Simulation summary

r2SCAN meta-GGA predicts that carbon replacing oxygen (C_O) in wurtzite ZnO in P6₃mc (spin state with total moment 1 μB for defect charge +3 and 0 μB for defect charge +2, metastable form of the defect at charge +3) (remark: one charge is never the lowest (negative U); such barriers missed their lab check, and real ones can be far lower) has a Marcus capture barrier (electron capture at charge +3) of 0.04 eV, a classical capture barrier from the configuration-coordinate curves (hole capture at charge +2) of 0.17 eV and a Marcus capture barrier (hole capture at charge +2) of 0.16 eV. DD-r2SCAN gives the vacancy-phosphorus pair (V_N–P_Si) in β-Si₃N₄ (N site type: 3 × Si at mean 1.74 Å, spin polarization 1 μB at q = -1 and 0 μB at q = -2) (remark: one charge is never the lowest (negative U); other motions may carry the capture; such barriers missed their lab check, and real ones can be far lower) a Marcus capture barrier (hole capture at charge -2) of 2.01 eV. HISS gives the vacancy-germanium pair (V_C–Ge_Si) in 4H-SiC in P6₃mc (h site of Si, k site of C, net magnetization 0 μB in the 0 charge state and 1 μB in the -1 charge state, -1 charge state in a metastable structure) (remark: such barriers missed their lab check, and real ones can be far lower) a Marcus capture barrier (electron capture at charge 0) of 0.00 eV. HISS predicts that the sodium-gold pair (Naᵢ–Au_Si) in diamond cubic Si (total magnetic moment 1 μB for q = +1 and 0 μB for q = 0) (remark: the spin is unsure; such barriers missed their lab check, and real ones can be far lower) has a Marcus capture barrier (electron capture at charge +1) of 1.32 eV and a Marcus capture barrier (hole capture at charge 0) of 0.13 eV. HISS predicts that a vacancy of Ga next to interstitial F in wurtzite GaN in P63mc (net spin 0 μB at charge -2 and 1 μB at charge -3) (remark: a lower electronic state was found; one charge is never the lowest (negative U); one vibration describes it poorly; from an extrapolated curve; such barriers missed their lab check, and real ones can be far lower) has a Marcus capture barrier (electron capture at charge -2) of 0.62 eV and a Marcus capture barrier (hole capture at charge -3) of 0.02 eV. HISS gives titanium replacing aluminum (Ti_Al) in rhombohedral perovskite LaAlO₃ (total magnetic moment 0 μB for q = +1 and 1 μB for q = 0) (remark: such barriers missed their lab check, and real ones can be far lower) a Marcus capture barrier (electron capture at charge +1) of 0.12 eV, a classical capture barrier from the configuration-coordinate curves (hole capture at charge 0) of 2.32 eV and a Marcus capture barrier (hole capture at charge 0) of 2.14 eV. HISS gives Re on Ga's site in β-Ga2O3 in C2/m (on the Ga site with 6 O neighbours at a mean 2.00 Å, net spin 0 μB at charge +4 and 1 μB at charge +3, in a metastable form at charge +4) (remark: the carrier changes its orbital on the way; such barriers missed their lab check, and real ones can be far lower) a Marcus capture barrier (electron capture at charge +4) of 2.32 eV. HSE06 hybrid DFT gives the oxygen-bismuth pair (Oᵢ–Bi_Ge) in diamond-cubic Ge (total magnetic moment 1 μB for q = 0 and 0 μB for q = -1) (remark: one charge is never the lowest (negative U); the pair isn't bound at some charges; such barriers missed their lab check, and real ones can be far lower) a Marcus capture barrier (electron capture at charge 0) of 0.01 eV and a Marcus capture barrier (hole capture at charge -1) of 0.00 eV.